DFT results

bare Ru(0001), surface Ru atom (bonded to H and 9 Ru, and to Si of the adsorbate; 0.1 Å above the adsorbate-free surface's top heavy atom; one of 3 alike) beside intact adsorbed SiH3, coverage 0.99 per nm² by r²SCAN+rVV10 (remark: at best metastable, as a reacted form is lower) → internuclear distance of the ruthenium-hydrogen bond 1.72 Å, shortest Ru–Ru bond length 2.62 Å, largest bond length d(Ru–Ru) 2.83 Å, Ru–Si(ads) bond length 2.41 Å